Simulation summary

Compound  System  Theory  Remark  Result
α-cristobalite SiO2(101) with 4.9 single silanols per nm²  band of the Mo-O stretch of O bonded to Mo (one mode per cell) at the reacting site after the step O-MoOCl3* + H2O → O-MoOCl2(OH)* + HCl (earlier: MoOCl4 binds at O-H and loses Cl as HCl), 1.6 nm² cell  rev-vdW-DF2  the product may have lower forms  mean length of the stretching bonds 1.670 Å
product complex of the gas-phase reaction Hf(CH3)2Cp2 + Si(NH2)4 → Hf(CH3)2(NH2)Cp + Si(NH2)3(cyclo[CHCHCHCHCH])  singlet; second reactant: a molecular model of an amino group; surface modeled: silicon nitride  r2SCAN-D4//ωB97X-D3(BJ)  not checked against measurements  enthalpy at 298 K relative to the separated reactants 91.8 kJ/mol